Simulation summary

Ta<sub>8</sub>V [#139]; PET-OMat-S (machine-learned potential) (remark: without LO-TO splitting); highest zone-center phonon frequency 188 cm⁻¹